{"compound": "tetragonal Mg₄TaAg₅", "space_group": "#123", "method": "r2SCAN", "density [g/cm³]": 7.682, "average nearest-neighbor distance [Å]": 2.854, "a [Å]": 3.089, "lattice constant c [Å]": 18.52, "avg. NN distance at the Ta site (12 neighbors) [Å]": 2.970}
{"compound": "ScSn2TaO6", "space_group": "P4/mmm", "system": "on the lattice of ScPb2TaO6", "method": "r2SCAN", "average nearest-neighbor distance [Å]": 2.143, "avg. NN distance at the Sn site (12 neighbors) [Å]": 2.891}
{"compound": "monoclinic VAu₂", "space_group": "#12", "method": "OFR2", "theoretical bandgap [eV]": 0.00}
{"compound": "orthorhombic V₂FeC₂", "space_group": "#36", "method": "r2SCAN", "optical reflectivity at a wavelength of 589 nm [%]": 55.18, "n(589 nm)": 3.291, "k at 589 nm": 3.310, "n(193 nm)": 1.988, "k at 193 nm": 2.438}
{"compound": "tetragonal LaPt₂GeSb", "space_group": "#129", "method": "PET-OMat-S (machine-learned potential)", "ΔE_f [eV per atom]": -0.94}
{"compound": "monoclinic Ge₃Si₃C₂", "space_group": "#6", "system": "under biaxial strain of +1.5% in the (001) plane", "method": "PBEsol", "theoretical bandgap [eV]": 0.00}
{"compound": "alpha-Ta₂C", "space_group": "#164", "system": "(112̄0) biaxial strain, ε_∥ = +3%, ε_⊥ = 0", "method": "vdW-DF-C09", "remark": "doubtful", "mean Fermi speed [10⁵ m/s]": 3.751}
{"compound": "triclinic C₁₂H₄I₄O₂S₄", "space_group": "#2", "system": "at 8 GPa", "method": "HSE06", "theoretical bandgap [eV]": 0.00}